Simulation summary

DFT (LDA) gives Be2PI [P3m1] (remark: without LO-TO splitting) a highest zone-center phonon frequency of 711 cm-1.
revPBE predicts that L10 FeNi [#123] (remark: without LO-TO splitting) has a highest zone-center phonon frequency of 280 cm-1.
DFT-PBEsol gives ordered In0.75Al0.25As [#160] (biaxially strained by -2.4% in the (0001) plane, cell otherwise fixed) an energy relative to the unstrained cell of 14.65 meV/atom and a mean in-plane stress, positive in tension of -3.823 GPa.
PBE+D3(BJ) gives AsSbCl3I3 [P3] a calculated smallest direct gap of 2.464 eV.